DFT results

[r2SCAN on HSE06 geometries] MgO (magnesium oxide), N_O–N_O, charge -1, spin 1/2, about D2h symmetry, nucleus: Mg with 1 N at 2.09 Å and 5 O at 2.12 to 2.14 Å, 2.09 Å from the atom with the most spin, mean of 4 alike (remark: the isotropic part lacks core polarization): ²⁵Mg isotropic hyperfine coupling constant = 2.13 MHz, ²⁵Mg axial hyperfine parameter b (A∥ = a + 2b) = -0.10 MHz